r²SCAN+rVV10//rev-vdW-DF2 gives the reaction Ru(EtCp)(dmpd)* → Ru(CH3C(CH2)CHC(CH2)CH2)(EtCp)* + H* on Ru(10-15) precovered with 5.9 NH per nm² (1.69 nm² cell, dmpd: 2,4-dimethylpentadienyl) (remark: the same calculation in rev-vdW-DF2 missed its lab check on clean surfaces' barriers; the layer rearranges into a higher form than its reference, and a lower one may exist; the barrier may be far too high, as the path may not begin at the reactant's lowest pose; the search may have missed a lower arrangement of the layer) a forward barrier E_a,fwd, referenced to the adsorbed reactant of 1.34 eV.

r²SCAN+rVV10//rev-vdW-DF2 predicts that the dissociation of adsorbed H2O into adsorbed OH and H on CH2CHCH2-precovered Ir(211) (1.8 CH2CHCH2 per nm²) (in-plane cell area 1.09 nm²) (remark: the same calculation in rev-vdW-DF2 missed its lab check on clean surfaces' barriers) has a forward barrier E_a,fwd, referenced to the adsorbed reactant of 0.57 eV, an E_a,rev (from separately adsorbed products) of 1.38 eV and a ΔΔE_TS (covered − clean, each vs. gas phase) of 0.05 eV.